Relaxed structures from a DFT study of these cases:
- a Ga vacancy with added 2 H near the interface of Si3N4 on the polar faces of Al0.25Ga0.75N
- a Ga vacancy near the interface of Si3N4 on the polar faces of Al0.25Ga0.75N

They can include metastable forms and reference structures, such as a clean host or a free molecule. Learned potentials proposed many of the starting structures, and made any amorphous part.

A periodic cell (Al20Ga54H23N146Si50, charge +5), relaxed in r2SCAN:
293
Lattice="11.4786 0 0 -0.4415 11.4701 0 -0.3003 -0.2072 23.7841" pbc="T T T"
H 7.089 10.306 0.009
N 10.187 1.203 0.459
N 0.044 6.595 0.537
N 9.171 4.391 0.688
N 6.984 1.966 0.822
N 3.826 2.702 0.838
N 0.745 3.497 0.839
N 6.075 5.007 0.772
N 2.132 8.869 0.787
N 4.292 11.073 0.783
N 1.629 0.416 0.929
N 8.256 7.334 0.91
N 5.225 8.023 0.904
N 10.53 9.65 0.867
N 3.092 5.776 0.986
N 7.409 10.404 0.97
Ga 8.737 2.483 1.223
Ga 10.1 7.746 1.193
Al 9.165 11 1.192
Al 0.386 1.661 1.336
Ga 1.792 7.03 1.333
Al 0.881 10.178 1.301
Ga 6.503 0.27 1.432
Ga 3.355 0.888 1.417
Ga 5.67 3.175 1.384
Ga 2.565 4.061 1.448
Ga 10.947 4.825 1.384
Ga 7.81 5.522 1.431
Al 4.76 6.248 1.435
Ga 6.955 8.623 1.516
Ga 3.895 9.32 1.47
N 9.168 10.93 3.167
N 0.332 1.706 3.278
N 8.786 2.472 3.272
N 10.956 4.793 3.317
N 10.066 7.759 3.288
Ga 10.497 9.6 3.284
N 0.84 10.041 3.269
N 6.512 0.178 3.394
N 3.464 0.921 3.379
N 5.642 3.288 3.361
N 2.558 4.017 3.409
N 7.81 5.497 3.373
N 4.822 6.305 3.37
N 1.732 7.092 3.362
N 6.927 8.599 3.448
N 3.871 9.3 3.408
Ga 1.667 0.415 3.903
Ga 10.082 1.201 3.948
Ga 6.982 1.992 3.911
Ga 9.191 4.238 3.935
Al 3.043 5.79 3.876
Ga 0.004 6.533 3.903
Ga 8.251 7.29 3.902
Ga 3.887 2.717 3.973
Ga 0.802 3.462 3.954
Al 6.062 5.016 3.955
Al 5.183 8.055 3.986
Al 2.123 8.833 3.976
Ga 7.431 10.415 3.961
Ga 4.318 11.121 4.02
H 10.742 9.989 5.229
N 2.996 5.806 5.829
N 1.676 0.405 5.889
N 6.982 1.935 5.905
N 3.883 2.719 5.93
N 0.764 3.488 5.931
N 9.247 4.257 5.912
N 6.098 5.013 5.853
N 8.313 7.33 5.917
N 5.184 8.101 5.879
N 2.164 8.827 5.881
N 10.081 1.14 5.953
N -0.019 6.513 5.951
N 7.433 10.433 5.955
N 4.355 11.109 5.984
Ga 10.112 7.801 6.064
N 10.562 9.636 6.168
Al 1.762 7.081 6.447
Al 6.521 0.203 6.509
Ga 8.746 2.45 6.508
Ga 5.654 3.224 6.511
Ga 2.565 4.017 6.494
Al 10.974 4.733 6.487
Ga 7.857 5.494 6.452
Ga 4.768 6.288 6.48
Ga 6.94 8.634 6.462
Al 3.895 9.35 6.503
Ga 3.435 0.942 6.56
Ga 0.384 1.676 6.559
Ga 0.956 10.129 6.715
Ga 9.164 10.882 6.677
N 6.503 0.223 8.426
N 10.984 4.729 8.421
N 7.821 5.507 8.408
N 1.795 7.085 8.354
N 6.903 8.631 8.422
N 3.951 9.322 8.401
N 3.4 1.011 8.54
N 8.756 2.458 8.471
N 5.622 3.261 8.483
N 2.6 3.991 8.484
N 4.847 6.291 8.463
N 0.4 1.64 8.557
N 0.969 10.168 8.57
N 9.186 10.826 8.726
Ga 9.182 4.269 9.028
Ga 0.243 6.321 9.008
Al 5.167 8.07 9.016
Ga 6.956 1.991 9.099
Al 3.894 2.739 9.096
Ga 0.881 3.415 9.135
Al 6.074 4.978 9.051
Ga 3.083 5.77 9.087
Ga 7.971 7.256 9.066
Ga 2.192 8.895 9.12
Ga 7.251 10.403 9.147
Ga 4.258 11.138 9.06
Al 1.707 0.373 9.186
Ga 10.098 1.251 9.191
N 9.774 9.732 9.416
H 0.327 8.027 10.364
N 0.035 7.107 10.731
N 9.908 9.788 10.67
N 9.166 4.34 10.945
N 6.116 4.997 10.945
N 8.272 7.357 10.887
N 5.214 8.066 10.898
N 3.887 2.791 11
N 2.943 5.845 11.032
N 4.208 11.068 11.016
N 1.647 0.427 11.132
N 10.031 1.365 11.109
N 7.004 1.998 11.073
N 0.831 3.455 11.149
N 2.26 8.828 11.123
N 7.276 10.44 11.072
Ga 9.955 7.944 11.535
Ga 6.359 0.227 11.643
Al 8.708 2.614 11.612
Ga 7.811 5.613 11.641
Ga 4.78 6.271 11.585
Ga 6.928 8.616 11.599
Al 4.015 9.274 11.639
Ga 3.476 1.04 11.733
Al 0.332 1.652 11.729
Ga 5.643 3.243 11.675
Ga 10.879 4.531 11.694
Al 1.767 7.12 11.742
Ga 2.621 4.069 11.832
Ga 8.891 11.196 11.791
Ga 1.414 10.257 12.067
H 3.556 1.118 13.297
H 0.207 1.489 13.292
N 8.956 3.018 13.392
N 10.814 5.281 13.43
N 10.004 7.926 13.402
N 6.986 8.321 13.449
N 6.068 0.079 13.467
N 8.104 5.846 13.507
N 5.035 6.132 13.461
N 1.41 7.216 13.552
N 4.102 8.714 13.573
N 5.579 3.172 13.742
N 2.966 4.327 13.668
N 9.015 0.034 13.788
H 0.008 4.635 13.934
N 1.676 9.876 13.895
H 6.553 3.425 13.953
Si 9.138 4.632 13.988
Si 8.411 7.501 14.018
H 4.305 9.642 13.988
Si -0.201 6.94 14.107
Si 5.513 7.634 14.083
Si 4.568 4.689 14.248
H 0.457 2.697 14.3
H 9.334 11.009 14.326
Si 2.449 8.35 14.379
Si 5.627 1.403 14.537
Si 6.949 11.23 14.515
Si 8.859 1.784 14.594
N 0.55 3.476 14.96
Si 2.186 3.941 15.14
N 7.294 1.436 15.164
Si 0.926 10.653 15.166
N 1.538 0.855 15.382
N 10.694 10.671 15.529
N 9.224 4.369 15.628
N 3.39 2.777 15.707
N 8.498 7.933 15.698
N 4.673 0.507 15.802
N 10.13 1.879 15.753
N -0.384 6.846 15.837
N 5.72 7.681 15.776
N 6.592 10.212 15.796
Si 10.645 3.497 16.043
N 4.723 4.875 15.962
N 2.839 8.058 16.032
Si -0.091 0.832 16.156
Si 3.036 1.222 16.166
N 1.964 5.301 16.241
H 9.057 5.135 16.273
Si 7.057 8.633 16.32
Si 9.815 7.628 16.765
Si 4.405 7.95 16.789
N 1.303 10.041 16.768
Si 5.28 10.896 16.82
Si 4.555 3.383 16.867
H 6.475 2.14 16.984
Si 0.514 5.793 17.006
Si 3.448 5.429 17.077
Si -0.357 10.221 17.169
N 4.259 9.6 17.399
N -0.376 4.246 17.472
Si 2.528 9.191 17.493
N 5.711 2.407 17.607
H 6.82 6.066 17.702
N 2.593 1.386 17.797
N 10.308 8.943 17.805
N -0.139 0.341 17.861
N 9.408 6.454 17.928
N 6.863 0.149 18.049
N 4.073 6.727 17.975
N 7.101 8.794 18.02
N 3.491 4.034 18.061
H 2.057 0.64 18.214
N 0.616 6.785 18.431
H 8.723 2.177 18.587
Si 7.939 6.013 18.658
Si 2.682 2.757 18.809
Si 7.386 10.388 18.759
Si 10.078 3.91 18.924
Si 5.917 1.3 19.039
N 9.663 2.233 18.971
N 8.373 4.453 19.209
Si 10.58 6.535 19.222
N 2.121 8.867 19.206
Si 10.367 0.708 19.28
N 8.993 10.695 19.37
Si 10.121 9.318 19.518
Si 6.514 8.142 19.587
Si 4.289 6.294 19.701
N 4.992 -0.06 19.826
N 1.313 3.043 19.835
Si 1.617 7.284 19.8
N 10.953 5.007 19.938
N 3.842 2.308 19.969
N 5.436 4.919 20.039
N 2.573 5.875 20.132
N 7.512 6.881 20.113
N 4.907 7.941 20.141
N 9.91 7.785 20.174
N 6.659 9.766 20.192
N 6.421 2.493 20.253
Si 7.12 4.067 20.302
N 2.154 0.331 20.363
Si 1.15 4.669 20.473
N -0.018 9.901 20.475
Si 1.727 10.078 20.455
Si 4.909 3.381 20.623
Si 3.785 0.751 20.654
Si 4.793 9.741 20.673
Si 1.139 1.605 20.908
N 10.996 0.953 20.994
H -0.376 10.718 20.986
Si 8.708 7.392 21.329
N 0.713 7.378 21.422
H 0.171 8.243 21.384
N 3.145 9.88 21.549
Si 7.279 10.105 21.787
N 8.372 0.297 22.013
N 7.349 4.34 22.048
N 0.793 4.829 22.191
N 9.552 6.042 22.234
N 8.242 8.765 22.211
N 4.08 0.949 22.338
H 7.556 0.856 22.287
Si 9.808 1.277 22.336
N 4.503 3.656 22.277
N 5.545 10.151 22.284
N 1.671 2.293 22.403
N 10.11 3.05 22.377
H 5.465 6.159 22.422
Si -0.155 6.233 22.47
Si 8.958 4.411 22.683
Si 5.759 4.759 22.79
Si 4.053 10.833 22.808
Si 3.422 2.416 22.893
Si 0.376 3.348 22.888
H 1.939 8.622 23.55
H 10.128 9.404 23.62
H 7.865 7.274 23.681
H 4.954 7.872 23.665

A periodic cell (Al20Ga54H23N146Si50, charge +5), relaxed in r2SCAN:
293
Lattice="11.4786 0 0 -0.4415 11.4701 0 -0.3003 -0.2072 23.7841" pbc="T T T"
H 7.246 10.312 0.032
N 10.196 1.194 0.484
N 0.038 6.619 0.559
N 9.177 4.394 0.693
N 6.995 1.971 0.82
N 3.835 2.708 0.845
N 6.092 5.018 0.776
N 2.129 8.886 0.829
N 10.558 9.665 0.834
N 4.307 11.078 0.786
N 0.749 3.51 0.851
N 8.307 7.357 0.949
N 5.246 8.033 0.911
N 1.635 0.41 0.973
N 3.102 5.787 0.992
N 7.463 10.414 1.015
Ga 8.752 2.48 1.225
Al 0.397 1.668 1.349
Ga 1.795 7.04 1.341
Ga 10.143 7.841 1.321
Al 9.243 10.962 1.289
Ga 6.532 0.266 1.421
Ga 3.365 0.887 1.423
Ga 5.685 3.181 1.384
Ga 2.573 4.072 1.448
Ga 10.951 4.854 1.388
Ga 7.833 5.548 1.433
Al 4.773 6.259 1.438
Al 0.843 10.174 1.387
Ga 6.982 8.627 1.529
Ga 3.904 9.324 1.472
N 9.222 10.917 3.236
N 0.342 1.726 3.288
N 8.793 2.485 3.273
N 10.964 4.812 3.323
N 10.101 7.819 3.346
N 0.862 10.053 3.316
N 6.53 0.182 3.39
N 3.491 0.934 3.386
N 5.657 3.299 3.361
N 2.571 4.025 3.411
N 7.825 5.514 3.38
N 4.833 6.311 3.374
N 1.742 7.092 3.373
N 3.897 9.304 3.41
N 6.945 8.6 3.464
Ga 1.687 0.424 3.883
Ga 10.088 1.21 3.941
Ga 6.993 1.996 3.898
Ga 0.809 3.481 3.943
Ga 9.201 4.249 3.929
Al 3.052 5.798 3.871
Ga 0 6.559 3.917
Ga 8.295 7.308 3.91
Ga 10.556 9.662 3.87
Ga 3.902 2.728 3.963
Al 6.079 5.027 3.95
Al 5.203 8.059 3.985
Al 2.144 8.839 3.966
Ga 7.458 10.422 3.951
Ga 4.34 11.122 4.007
N 3.004 5.803 5.833
N 1.686 0.425 5.882
N 6.984 1.937 5.902
N 3.89 2.723 5.931
N 0.772 3.502 5.928
N 9.251 4.256 5.915
N 6.103 5.012 5.854
N 8.317 7.322 5.94
N 5.185 8.101 5.884
N 2.177 8.816 5.87
N 10.547 9.618 5.894
N 10.082 1.152 5.951
N -0.018 6.511 5.98
N 7.436 10.432 5.954
N 4.366 11.108 5.984
Ga 10.118 7.821 6.116
Ga 7.862 5.496 6.441
Al 1.764 7.078 6.432
Ga 6.948 8.632 6.443
Al 6.537 0.201 6.49
Ga 3.444 0.937 6.516
Ga 0.379 1.69 6.511
Ga 8.748 2.449 6.491
Ga 5.66 3.226 6.497
Ga 2.57 4.019 6.481
Al 10.975 4.738 6.479
Ga 4.772 6.288 6.467
Al 3.889 9.349 6.486
Ga 0.861 10.099 6.562
Ga 9.225 10.832 6.556
N 6.508 0.223 8.419
N 10.984 4.719 8.423
N 7.818 5.499 8.408
N 1.8 7.082 8.351
N 6.893 8.627 8.416
N 3.941 9.321 8.397
N 3.409 1.004 8.535
N 0.387 1.646 8.527
N 8.749 2.458 8.463
N 5.619 3.258 8.483
N 2.602 3.983 8.49
N 4.845 6.286 8.461
N 0.923 10.151 8.456
N 9.211 10.794 8.688
Al 1.702 0.367 8.995
Ga 9.18 4.266 9.014
Al 6.074 4.977 9.038
Ga 0.238 6.323 8.978
Ga 7.974 7.255 9.041
Al 5.162 8.064 8.997
Ga 4.274 11.128 9.017
Ga 10.08 1.239 9.147
Ga 6.956 1.992 9.079
Al 3.897 2.736 9.076
Ga 0.876 3.412 9.115
Ga 3.082 5.769 9.076
Ga 2.16 8.908 9.062
Ga 7.262 10.394 9.108
N 9.761 9.717 9.391
H 0.333 8.005 10.36
H 0.096 11.08 10.593
N 0.033 7.087 10.724
N 9.908 9.778 10.655
N 9.165 4.34 10.937
N 6.113 4.994 10.941
N 8.272 7.353 10.87
N 5.214 8.053 10.885
N 1.287 0.192 11.008
N 3.889 2.76 11.01
N 2.941 5.827 11.03
N 4.216 11.053 10.997
N 9.987 1.36 11.083
N 6.995 2 11.063
N 0.826 3.428 11.145
N 2.256 8.827 11.104
N 7.268 10.431 11.05
Ga 9.954 7.939 11.522
Ga 6.39 0.228 11.635
Al 8.695 2.62 11.598
Ga 7.815 5.616 11.629
Ga 4.775 6.264 11.58
Ga 6.929 8.602 11.581
Al 4.014 9.243 11.619
Ga 3.632 1.026 11.719
Al 0.253 1.665 11.718
Ga 5.662 3.257 11.675
Ga 10.88 4.54 11.676
Al 1.765 7.11 11.731
Ga 2.605 4.061 11.837
Ga 8.877 11.183 11.773
Ga 1.459 10.211 12.136
H 2.966 0.908 13.107
H 0.252 1.47 13.277
N 8.959 3.011 13.381
N 10.818 5.277 13.42
N 10.006 7.924 13.391
N 6.986 8.321 13.436
N 6.029 0.139 13.461
N 8.107 5.845 13.498
N 5.033 6.134 13.456
N 1.412 7.212 13.543
N 4.1 8.708 13.564
N 2.966 4.319 13.666
N 8.996 0.028 13.774
N 5.579 3.182 13.751
H 6.554 3.443 13.948
H 0.01 4.629 13.924
N 1.69 9.857 13.939
Si 9.142 4.629 13.978
Si 8.413 7.503 14.013
H 4.293 9.634 13.985
Si -0.202 6.938 14.104
Si 5.516 7.634 14.078
H 0.465 2.687 14.305
Si 4.563 4.7 14.252
H 9.304 10.991 14.313
Si 2.457 8.323 14.393
Si 6.927 11.236 14.505
Si 5.659 1.444 14.594
Si 8.871 1.781 14.587
N 0.552 3.473 14.954
Si 2.185 3.941 15.143
N 7.312 1.439 15.176
Si 0.927 10.641 15.198
N 1.544 0.845 15.386
N 10.695 10.665 15.541
N 9.226 4.363 15.618
N 10.141 1.874 15.74
N 3.394 2.773 15.699
N 8.497 7.938 15.691
N 4.678 0.518 15.809
N -0.387 6.847 15.832
N 5.72 7.682 15.77
N 6.576 10.213 15.78
Si 10.647 3.494 16.041
N 4.712 4.881 15.962
N 2.841 8.042 16.04
Si -0.091 0.825 16.168
Si 3.035 1.224 16.178
N 1.958 5.302 16.237
H 9.054 5.125 16.266
Si 7.056 8.637 16.317
Si 9.812 7.628 16.766
Si 4.409 7.945 16.794
N 1.301 10.031 16.79
Si 5.278 10.894 16.83
Si 4.549 3.39 16.873
H 6.499 2.177 17.014
Si 0.507 5.793 17.011
Si 3.437 5.435 17.083
Si -0.362 10.219 17.189
N 4.254 9.597 17.394
N -0.376 4.242 17.469
Si 2.527 9.18 17.513
N 5.708 2.42 17.61
H 6.825 6.059 17.686
N 2.584 1.394 17.802
N 10.296 8.94 17.81
N -0.14 0.343 17.869
N 9.408 6.448 17.923
N 6.854 0.152 18.047
N 4.073 6.726 17.98
N 7.095 8.801 18.014
N 3.476 4.034 18.057
H 2.061 0.643 18.228
N 0.613 6.787 18.432
H 8.691 2.182 18.696
Si 7.936 6.007 18.652
Si 2.678 2.76 18.822
Si 7.379 10.393 18.762
Si 10.076 3.908 18.925
Si 5.901 1.303 19.047
N 9.667 2.232 18.969
N 8.371 4.448 19.205
Si 10.576 6.534 19.227
N 2.122 8.861 19.218
Si 10.367 0.708 19.298
N 8.988 10.697 19.369
Si 10.11 9.314 19.528
Si 6.512 8.143 19.589
Si 4.288 6.293 19.713
N 4.984 -0.063 19.822
Si 1.611 7.282 19.816
N 1.315 3.043 19.85
N 10.952 5.004 19.934
N 3.857 2.301 19.959
N 5.432 4.915 20.035
N 2.57 5.874 20.138
N 7.507 6.875 20.101
N 4.905 7.941 20.142
N 9.9 7.78 20.177
N 6.653 9.768 20.189
N 6.427 2.492 20.253
Si 7.122 4.07 20.308
N 2.149 0.333 20.366
Si 1.142 4.67 20.491
N -0.023 9.901 20.469
Si 1.723 10.078 20.464
Si 4.912 3.379 20.631
Si 3.782 0.747 20.661
Si 4.789 9.741 20.68
Si 1.134 1.603 20.925
N 10.995 0.945 21.008
H -0.381 10.717 20.984
Si 8.698 7.38 21.336
N 0.705 7.378 21.427
H 0.163 8.242 21.388
N 3.142 9.886 21.552
Si 7.269 10.1 21.791
N 8.372 0.29 22.018
N 7.35 4.34 22.048
N 0.781 4.835 22.203
N 9.55 6.035 22.231
N 8.213 8.749 22.201
H 7.558 0.85 22.302
N 4.08 0.952 22.34
N 4.505 3.657 22.28
N 5.54 10.153 22.282
Si 9.808 1.262 22.37
N 1.671 2.296 22.414
N 10.11 3.04 22.389
H 5.465 6.158 22.418
Si -0.165 6.244 22.501
Si 8.961 4.407 22.692
Si 5.764 4.763 22.799
Si 4.056 10.836 22.817
Si 3.425 2.418 22.904
Si 0.371 3.35 22.903
H 1.906 8.662 23.59
H 10.191 9.421 23.592
H 7.957 7.31 23.718
H 4.982 7.883 23.673

A periodic cell (Al20Ga54H23N146Si50, charge +5), relaxed in r2SCAN:
293
Lattice="11.4786 0 0 -0.4415 11.4701 0 -0.3003 -0.2072 23.7841" pbc="T T T"
H 7.236 10.318 0.026
N 10.196 1.2 0.486
N 0.038 6.625 0.553
N 9.176 4.399 0.688
N 6.993 1.976 0.817
N 3.836 2.713 0.838
N 6.091 5.024 0.769
N 2.129 8.892 0.817
N 10.558 9.671 0.823
N 4.309 11.082 0.781
N 0.748 3.515 0.851
N 8.304 7.363 0.94
N 5.245 8.038 0.903
N 1.635 0.419 1.01
N 3.104 5.794 0.981
N 7.46 10.418 1.008
Ga 8.749 2.487 1.212
Al 0.391 1.679 1.349
Ga 1.795 7.045 1.329
Ga 10.14 7.845 1.307
Al 9.24 10.966 1.275
Ga 6.532 0.271 1.415
Ga 3.377 0.894 1.413
Ga 5.685 3.19 1.375
Ga 2.576 4.08 1.435
Ga 10.948 4.865 1.375
Ga 7.832 5.555 1.424
Al 4.774 6.265 1.429
Al 0.842 10.172 1.378
Ga 6.98 8.632 1.521
Ga 3.904 9.328 1.463
N 9.218 10.921 3.227
N 0.338 1.738 3.309
N 8.786 2.495 3.268
N 10.959 4.824 3.312
N 10.097 7.826 3.332
N 0.86 10.048 3.31
N 6.532 0.188 3.386
N 3.503 0.94 3.381
N 5.656 3.307 3.355
N 2.574 4.035 3.403
N 7.823 5.521 3.371
N 4.832 6.318 3.367
N 1.743 7.096 3.358
N 3.897 9.309 3.402
N 6.943 8.606 3.457
Ga 1.701 0.417 3.829
Ga 10.066 1.213 3.915
Ga 6.987 2.002 3.894
Ga 0.809 3.515 3.914
Ga 9.197 4.261 3.923
Al 6.078 5.035 3.945
Al 3.053 5.809 3.866
Ga -0.001 6.573 3.906
Ga 8.293 7.314 3.903
Ga 10.551 9.663 3.86
Ga 7.455 10.424 3.949
Ga 3.904 2.737 3.957
Al 5.202 8.066 3.982
Al 2.147 8.836 3.958
Ga 4.345 11.121 4.004
N 6.1 5.019 5.847
N 2.999 5.814 5.828
N 1.702 0.422 5.873
N 6.984 1.942 5.898
N 3.89 2.731 5.923
N 0.772 3.524 5.93
N 9.25 4.266 5.905
N -0.019 6.523 5.949
N 8.315 7.329 5.93
N 5.183 8.109 5.88
N 2.178 8.816 5.859
N 10.545 9.624 5.881
N 10.078 1.157 5.961
N 7.439 10.438 5.95
N 4.369 11.109 5.981
Ga 10.115 7.825 6.109
Ga 0.388 1.701 6.281
Ga 7.858 5.505 6.443
Al 1.753 7.082 6.438
Ga 6.945 8.636 6.446
Al 6.54 0.205 6.495
Ga 3.465 0.946 6.51
Ga 8.74 2.471 6.491
Ga 5.662 3.236 6.498
Ga 2.583 4.033 6.484
Al 10.966 4.768 6.485
Ga 4.771 6.297 6.468
Al 3.884 9.35 6.495
Ga 0.861 10.086 6.543
Ga 9.224 10.825 6.564
N 6.513 0.224 8.422
N 10.974 4.781 8.404
N 7.811 5.504 8.401
N 1.776 7.088 8.353
N 6.889 8.626 8.414
N 3.922 9.318 8.404
N 0.918 10.136 8.426
N 3.427 1.007 8.523
N 8.733 2.479 8.455
N 5.611 3.265 8.479
N 2.61 3.998 8.481
N 4.839 6.293 8.454
N 0.384 1.67 8.694
N 9.204 10.788 8.673
Al 1.777 0.301 8.975
Ga 9.182 4.29 9.039
Al 6.07 4.985 9.042
Al 5.156 8.069 9.002
Ga 4.286 11.116 9.028
Ga 6.94 2.002 9.092
Al 3.895 2.744 9.089
Ga 0.873 3.567 9.135
Ga 3.08 5.79 9.087
Ga 0.217 6.398 9.067
Ga 7.972 7.255 9.052
Ga 2.124 8.886 9.09
Ga 7.263 10.386 9.114
Ga 9.97 1.217 9.164
N 9.788 9.7 9.373
H 0.525 1.599 9.709
N 9.944 9.747 10.625
H 0.054 11.147 10.635
N 9.18 4.343 10.947
N 6.116 5 10.939
N -0.016 6.666 10.898
N 8.307 7.362 10.869
N 5.218 8.057 10.886
N 1.283 0.231 11.014
N 3.889 2.761 11.012
N 2.949 5.836 11.03
N 4.207 11.048 11.002
N 9.988 1.347 11.096
N 7.005 2.004 11.065
N 2.217 8.812 11.097
N 7.281 10.429 11.052
N 0.795 3.473 11.151
Ga 10.06 7.874 11.484
Ga 6.396 0.228 11.637
Al 8.72 2.647 11.613
Ga 10.939 4.866 11.569
Ga 7.834 5.613 11.624
Ga 4.772 6.264 11.583
Ga 6.947 8.594 11.58
Al 3.993 9.226 11.62
Ga 3.638 1.032 11.742
Ga 5.668 3.263 11.678
Al 1.693 7.089 11.705
Al 0.221 1.748 11.808
Ga 2.586 4.071 11.837
Ga 8.883 11.168 11.797
Ga 1.428 10.199 12.127
H 2.983 0.924 13.132
H 0.234 1.443 13.338
N 8.942 3 13.397
N 10.024 7.917 13.373
N 6.992 8.315 13.432
N 6.032 0.139 13.46
N 10.808 5.26 13.453
N 8.117 5.839 13.496
N 5.035 6.127 13.457
N 1.412 7.2 13.543
N 4.098 8.699 13.559
N 2.965 4.31 13.668
N 8.995 0.019 13.785
N 5.582 3.179 13.751
H 6.559 3.44 13.947
H 0.001 4.601 13.909
N 1.689 9.852 13.929
Si 9.163 4.622 13.973
Si 8.43 7.499 13.995
H 4.289 9.625 13.979
Si -0.201 6.914 14.11
Si 5.522 7.627 14.073
H 0.47 2.67 14.333
Si 4.563 4.694 14.252
H 9.3 10.983 14.331
Si 2.452 8.309 14.383
Si 6.925 11.231 14.508
Si 5.659 1.441 14.595
Si 8.862 1.783 14.601
N 0.56 3.448 14.988
Si 2.185 3.936 15.149
N 7.306 1.427 15.19
Si 0.93 10.633 15.193
N 1.55 0.836 15.388
N 10.697 10.663 15.54
N 9.216 4.349 15.621
N 3.4 2.769 15.701
N 8.505 7.938 15.68
N 4.679 0.512 15.811
N 10.135 1.867 15.753
N -0.381 6.849 15.843
N 5.724 7.676 15.766
N 6.575 10.205 15.779
Si 10.641 3.491 16.049
N 4.713 4.878 15.963
N 2.844 8.04 16.034
Si -0.087 0.824 16.166
Si 3.038 1.22 16.18
N 1.958 5.298 16.242
H 9.045 5.118 16.261
Si 7.062 8.629 16.309
Si 9.814 7.626 16.762
Si 4.412 7.942 16.787
N 1.302 10.025 16.788
Si 5.279 10.887 16.827
Si 4.552 3.388 16.874
H 6.495 2.168 17.007
Si 0.506 5.791 17.012
Si 3.439 5.433 17.081
Si -0.359 10.215 17.186
N 4.257 9.591 17.396
N -0.381 4.244 17.476
Si 2.53 9.173 17.506
N 5.711 2.416 17.611
H 6.822 6.059 17.688
N 2.586 1.392 17.804
N 10.298 8.94 17.811
N -0.135 0.339 17.869
N 9.406 6.453 17.926
N 6.859 0.147 18.044
N 4.074 6.725 17.978
N 7.1 8.796 18.01
N 3.48 4.033 18.059
H 2.054 0.643 18.224
N 0.613 6.784 18.437
H 8.71 2.176 18.637
Si 7.936 6.007 18.65
Si 2.675 2.761 18.82
Si 7.385 10.388 18.757
Si 10.076 3.909 18.926
Si 5.912 1.298 19.042
N 9.666 2.231 18.974
N 8.37 4.447 19.203
Si 10.575 6.535 19.226
N 2.124 8.86 19.216
Si 10.368 0.706 19.293
N 8.99 10.695 19.371
Si 10.113 9.314 19.525
Si 6.513 8.141 19.583
Si 4.287 6.293 19.708
N 4.986 -0.059 19.82
N 1.309 3.044 19.848
Si 1.612 7.281 19.813
N 10.948 5.006 19.939
N 3.842 2.308 19.97
N 5.434 4.916 20.035
N 2.571 5.874 20.139
N 7.507 6.874 20.101
N 4.906 7.941 20.14
N 9.902 7.782 20.179
N 6.654 9.767 20.185
N 6.422 2.49 20.253
Si 7.12 4.067 20.302
N 2.15 0.332 20.367
Si 1.14 4.672 20.487
N -0.02 9.9 20.47
Si 1.725 10.077 20.459
Si 4.91 3.38 20.627
Si 3.782 0.75 20.657
Si 4.791 9.74 20.674
Si 1.135 1.604 20.92
N 10.996 0.946 21.006
H -0.379 10.716 20.984
Si 8.697 7.382 21.332
N 0.708 7.38 21.428
H 0.166 8.245 21.388
N 3.145 9.886 21.549
Si 7.272 10.1 21.785
N 8.374 0.291 22.018
N 7.35 4.34 22.044
N 0.782 4.836 22.203
N 9.548 6.037 22.23
N 8.215 8.75 22.202
H 7.559 0.851 22.294
N 4.079 0.953 22.338
N 4.507 3.66 22.279
N 5.543 10.155 22.278
Si 9.809 1.265 22.358
N 1.669 2.293 22.415
N 10.11 3.042 22.387
H 5.467 6.163 22.413
Si -0.165 6.246 22.492
Si 8.96 4.411 22.685
Si 5.765 4.767 22.79
Si 4.059 10.837 22.808
Si 3.426 2.421 22.895
Si 0.371 3.351 22.899
H 1.909 8.667 23.578
H 10.187 9.426 23.581
H 7.952 7.32 23.709
H 4.982 7.888 23.664
